DFT results

Compound  Case  Theory  Remark  Result
the transition state for diffusion of N into the Si/Ti-terminated C54-TiSi2(131) surface  axes a < b < c, the most weakly bound atom of an adsorbed layer of 5.4 N atoms/nm² (4 per cell), with the others left on the surface, between its most stable site on the surface and that up to 2.15 Å deep  rev-vdW-DF2  -  frozen-host vibration frequency of the nitrogen atom for the softer of its two modes transverse to the path 451 cm-1; higher of the two N vibrational frequencies perpendicular to the path (host atoms fixed) 664 cm-1
transition state for diffusion of N into the Si-terminated hexagonal MoSi2(10-11) surface  Γ_N = 5.6 nm⁻² (4 atoms per cell), only the most weakly bound adatom displaced, between the most stable site 0–2.15 Å deep and the most stable site 2.15–4.3 Å deep  rev-vdW-DF2  the layer reconstructs the surface, and other reconstructions may be lower  frozen-host vibration frequency of the nitrogen atom for the softer of its two modes transverse to the path 570 cm-1; higher of the two N vibrational frequencies perpendicular to the path (host atoms fixed) 722 cm-1
atomic N on the Ni/Si-terminated NiSi(010) surface  axes b < a < c, 1.7 N atoms/nm², most stable site  rev-vdW-DF2  -  ν_min(N) (lowest of 3 modes, fixed host) 324 cm-1; intermediate frequency among the three frozen-host vibrational modes of the nitrogen atom 451 cm-1; N vib. freq. (fixed host, max. of 3 modes) 729 cm-1